Calculated properties

| Compound | Space group | System | Method | Remark | Result |
|---|---|---|---|---|---|
| trigonal ordered ReSe1.5Te0.5 | P-3m1 | - | WC | - | electronic density of states near the Fermi level (within about 0.4 eV) 0.731 states/eV per atom |
| monoclinic Bi2CrKO7 | C2 | - | DFT (r2SCAN) | doubtful | electronic density of states near the Fermi level (within about 0.4 eV) 0.392 states/eV per atom |
| rhombohedral Ni2PtRu2Si10 | R3m | - | SCAN | - | electronic density of states near the Fermi level (within about 0.4 eV) 0.291 states/eV per atom |
| cubic SnCu2O4 | Fd-3m | - | DFT (r2SCAN) | - | electronic density of states near the Fermi level (within about 0.4 eV) 0.524 states/eV per atom; electron spin polarization in an energy window around E_F -98.46 %; maximum spin magnetic moment on a single atom 0.685 μB |
| tetragonal chromium(III) nitride | I4/mmm | +1.5% shear strain between [110] and [001] | DFT (r2SCAN) | doubtful | electronic density of states near the Fermi level (within about 0.4 eV) 0.102 states/eV per atom |
| hexagonal NbHfN2 | P-6 | - | DFT (PBE) | - | electronic density of states near the Fermi level (within about 0.4 eV) 0.384 states/eV per atom |
| cubic GaMo4Se8 | - | - | DFT (PBE) | doubtful: the average over energy may be far from the value at the Fermi level itself, and can even change the other way | electronic density of states near the Fermi level (within about 0.4 eV) 0.388 states/eV per atom |
| cubic In4Pt4Eu3 | I-43m | - | DFT (PBE) | - | electronic density of states near the Fermi level (within about 0.4 eV) 1.153 states/eV per atom; electron spin polarization in an energy window around E_F 65.22 %; maximum spin magnetic moment on a single atom 6.774 μB |
| monoclinic Ti3NbO8 | C2/m | +2.4% biaxial strain in the (001) plane | DFT (PBE) | doubtful | electronic density of states near the Fermi level (within about 0.4 eV) 0.372 states/eV per atom |
| stannite-type copper iron tin selenide | - | +0.5% biaxial strain in the (001) plane | DFT (PBEsol) | - | electronic density of states near the Fermi level (within about 0.4 eV) 0.412 states/eV per atom; maximum spin magnetic moment on a single atom 2.913 μB; energy relative to the unstrained structure 0.249 meV/atom; average in-plane stress (tensile positive) 0.343 GPa |
| monoclinic WTaSe4 | C2/m | - | DFT-LDA | doubtful | electronic density of states near the Fermi level (within about 0.4 eV) 0.456 states/eV per atom |
| CrNbN2 | P-6m2 | no spin | PW91 | - | electronic density of states near the Fermi level (within about 0.4 eV) 0.637 states/eV per atom |
| hexagonal Al2Ni7Ge2 | P-6m2 | - | vdW-DF | - | electronic density of states near the Fermi level (within about 0.4 eV) 0.556 states/eV per atom |
| monoclinic Ge4S6TeSe | Pm | - | DFT-LDA | - | electronic density of states near the Fermi level (within about 0.4 eV) 0.228 states/eV per atom |
| Ge2SbInTe5 | P3m1 | -1.2% biaxial strain in the (0001) plane | DFT (r2SCAN) | - | electronic density of states near the Fermi level (within about 0.4 eV) 0.247 states/eV per atom |
| rhombohedral TiCuS2 | R-3m | - | DFT (PBEsol) | - | electronic density of states near the Fermi level (within about 0.4 eV) 0.412 states/eV per atom |
| Lu2Ni12P7 | P-6 | +4.5% biaxial strain in the (0001) plane, other dimensions held | DFT (PBEsol) | - | electronic density of states near the Fermi level (within about 0.4 eV) 0.598 states/eV per atom; energy relative to the unstrained structure 60.75 meV/atom; average in-plane stress (tensile positive) 16.17 GPa |
| TaSi5C6 | P3m1 | +3% biaxial strain in the (0001) plane, other dimensions held | r²SCAN+rVV10 | - | electronic density of states near the Fermi level (within about 0.4 eV) 0.147 states/eV per atom |
| cubic Ni2CuO4 | Fd-3m | - | AM05 | doubtful | electronic density of states near the Fermi level (within about 0.4 eV) 0.580 states/eV per atom |
| orthorhombic MnCuSeTe | Fmm2 | - | DFT-LDA | not the ground state; doubtful | electronic density of states near the Fermi level (within about 0.4 eV) 0.729 states/eV per atom |
| trigonal ordered CuS0.5Se0.5 | P3m1 | -2.25% biaxial strain in the (0001) plane, other dimensions held | DFT (PBEsol) | - | electronic density of states near the Fermi level (within about 0.4 eV) 0.316 states/eV per atom; energy relative to the unstrained structure 11.90 meV/atom; average in-plane stress (tensile positive) -4.749 GPa |
| cobalt triphosphide skutterudite | - | +0.75% biaxial strain in the (111) plane | DFT-LDA | doubtful | electronic density of states near the Fermi level (within about 0.4 eV) 0.058 states/eV per atom |
| monoclinic ordered Hf0.25Ti0.75Si | P21/m | P21/m order with 30% unlike pairs | DFT (PBEsol) | - | electronic density of states near the Fermi level (within about 0.4 eV) 0.393 states/eV per atom |
| orthorhombic Co2FeWP2 | Pmc21 | -4.5% biaxial strain in the (001) plane, other dimensions held | DFT (PBE) | - | electronic density of states near the Fermi level (within about 0.4 eV) 0.697 states/eV per atom; electron spin polarization in an energy window around E_F -9.35 %; maximum spin magnetic moment on a single atom 1.746 μB; average in-plane stress (tensile positive) -32.24 GPa |